{"formula": "CaPt2In", "sg": "P6_3/mmc, hexagonal", "case": "(10-10) face, 3.9 Å thick", "xc": "rev-vdW-DF2", "remark": "doubtful", "DOS near EF (about ±0.2 eV) [states/eV per atom]": 0.610}
{"formula": "Ca2Rh2Zn", "sg": "C2/c", "xc": "r2SCAN", "cell length a [angstrom]": 9.786, "unit-cell parameter b [angstrom]": 5.558, "c-axis lattice parameter [angstrom]": 7.683, "density ρ [g cm⁻³]": 5.741, "average nearest-neighbor distance [angstrom]": 2.691, "lattice angle β of the conventional cell [deg]": 103.4}
{"formula": "U4ReOsAl6", "sg": "P-3m1", "xc": "SevenNet-l3i5 (machine-learned potential)", "volume per atom [Å³/atom]": 18.2}
{"formula": "half-Heusler ZrNiGe", "sg": "F-43m, cubic", "case": "(110) face, 4.1 Å thick", "xc": "r2SCAN", "surface energy σ [J m⁻²]": 2.10}
{"formula": "V3S2", "case": "titanium on the vanadium site (13-fold site) in a sheet, Ti doping level: 16.7%", "xc": "WC", "DOS near EF (about ±0.4 eV) [states/eV per atom]": 0.714}
{"formula": "NbRu5Al4", "sg": "P4/mmm, tetragonal", "xc": "r²SCAN+D3(BJ)-ATM", "E_f [eV atom⁻¹]": -0.69}
{"formula": "BaPdIn", "sg": "C2/m, monoclinic", "case": "(010) face, 7.1 Å thick", "xc": "PBEsol", "DOS near EF (about ±0.2 eV) [states/eV per atom]": 0.601}
{"formula": "LaAlS3", "sg": "R-3c, rhombohedral", "xc": "r2SCAN", "E_f [eV atom⁻¹]": -1.81}
{"formula": "CsSnSb", "sg": "P63mc", "case": "(11-20) surface, 9.0 Å film", "xc": "SCAN+rVV10", "remark": "doubtful: it includes the strain energy of another functional's geometry", "surface energy σ [J m⁻²]": 0.42}
{"formula": "AuAg3", "sg": "Cmcm, orthorhombic", "case": "(110) face, 9.9 Å thick", "xc": "rMS-RPBEl", "remark": "doubtful: it includes the strain energy of another functional's geometry", "surface energy σ [J m⁻²]": 1.05}
{"formula": "RbAuSeS2", "sg": "C2/c", "case": "(010) surface, 12.4 Å film", "xc": "sX-LDA", "calculated band-gap energy [eV]": 2.22}
{"formula": "Y2Pt4NiGa3", "sg": "C222, orthorhombic", "case": "cadmium on the gallium site (8-fold site), 1-in-9 replacement", "xc": "HISS", "DOS near EF (about ±0.4 eV) [states/eV per atom]": 0.347}
{"formula": "PtAl4Ge", "sg": "P4/mmm, tetragonal", "case": "(101) face, 6.9 Å thick", "xc": "MS1", "DOS near EF (about ±0.2 eV) [states/eV per atom]": 0.226}
{"formula": "Cu7GaSi2", "sg": "I4/mmm, tetragonal", "xc": "PBEsol", "K0 [GPa]": 138}
{"formula": "Au2AgZn4", "sg": "R-3m, rhombohedral", "case": "(0001) face, 20.7 Å thick", "xc": "r2SCAN", "surface energy σ [J m⁻²]": 0.91}
{"formula": "tetragonal SnO", "case": "cobalt on the tin site, 1-in-16 replacement", "xc": "r²SCAN+rVV10", "substitutional energy [eV]": 1.31}
{"formula": "Ba2NiP", "sg": "R3m, rhombohedral", "xc": "r²SCAN-L", "DOS near EF (about ±0.2 eV) [states/eV per atom]": 0.662, "average electron speed at the Fermi level [10⁵ m/s]": 3.471}
{"formula": "MgIrAgIn", "sg": "F-43m, cubic", "case": "platinum on the silver site, 1-in-8 replacement", "xc": "r2SCAN", "remark": "doubtful", "substitutional energy [eV]": -1.17}
{"formula": "Ba5Bi2OSe", "sg": "P4/mmm, tetragonal", "case": "antimony on the selenium site, 1-in-4 replacement", "xc": "HSE06", "calculated max. energy gap near EF [eV]": 1.190, "calculated HOMO-LUMO gap [eV]": 0.000}
{"formula": "LaYAuZn", "sg": "F-43m, cubic", "case": "neutral antisite lanthanum on the gold sublattice, pure-element reservoirs, 32-atom supercell", "xc": "r²SCAN+SOC", "formation enthalpy [eV]": 2.44}
{"formula": "Li2ZrO3", "sg": "Cmmm, orthorhombic", "case": "(010) face, 4.7 Å thick", "xc": "vdW-DF-cx", "remark": "doubtful: it includes the strain energy of another functional's geometry", "surface energy σ [J m⁻²]": 0.81}
{"formula": "Ti2CoNi2Si10", "sg": "R-3m, rhombohedral", "xc": "HSE06", "DOS near EF (about ±0.4 eV) [states/eV per atom]": 0.218}
{"formula": "HfFeNiSi2", "sg": "I-4m2, tetragonal", "case": "zinc on the silicon site, 1-in-10 replacement", "xc": "HSE06", "DOS near EF (about ±0.4 eV) [states/eV per atom]": 0.286}
{"formula": "LaYInGa", "sg": "F-43m", "case": "(110) surface, 5.3 Å film", "xc": "r2SCAN", "average nearest-neighbor distance [angstrom]": 3.184, "z_max − z_min of the slab's atomic positions [angstrom]": 3.479, "smallest interatomic separation [angstrom]": 3.122}
{"formula": "HfNb2WN2", "sg": "P4mm, tetragonal", "case": "carbon on the nitrogen site (next to 4 Hf, 1 Nb and 1 W), 1-in-8 replacement", "xc": "PET-OMat-S (machine-learned potential)", "substitutional energy [eV]": 1.38}
{"formula": "Rh3Cu", "sg": "I4/mmm", "case": "(100) surface, 5.6 Å film", "xc": "PET-OMat-S (machine-learned potential)", "surface energy σ [J m⁻²]": 2.07}
{"formula": "Ag2ZnIn", "sg": "I4/mmm", "case": "(100) surface, 8.3 Å film", "xc": "HSE06", "calculated band-gap energy [eV]": 0.00}
{"formula": "InAl4As3Sb2", "sg": "Cm", "xc": "MS-B86bl", "remark": "doubtful", "electron effective mass m* [mₑ]": 0.11}
{"formula": "scheelite-type LuVO4", "sg": "I41/a", "case": "Ti substituting for V, 1 in 4", "xc": "r2SCAN", "cell length a [angstrom]": 5.001, "c-axis lattice parameter [angstrom]": 10.95, "average of the 4 shortest interatomic distances from the doping site [angstrom]": 1.833, "relative change in volume per atom [%]": 0.831}
{"formula": "TaCo6Al", "sg": "P-6m2, hexagonal", "case": "neutral cobalt vacancy (site 2 of 2), pure-element reservoirs, 24-atom supercell", "xc": "r²SCAN+rVV10", "remark": "doubtful: it includes the strain energy of another functional's geometry", "formation enthalpy [eV]": 1.23}
{"formula": "CsMoO3", "sg": "P2_1/m, monoclinic", "xc": "r2SCAN", "E_f [eV atom⁻¹]": -2.20}
{"formula": "VW4O12", "sg": "I4/mmm, tetragonal", "case": "neutral boron in an interstitial position, 34-atom supercell", "xc": "PBEsol", "DOS near EF (about ±0.4 eV) [states/eV per atom]": 0.348, "spin polarization P close to the Fermi level [%]": 32.29, "net spin magnetisation per cell [Bohr magnetons]": 5.079, "largest single-site spin moment (m_max) [Bohr magnetons]": 2.047}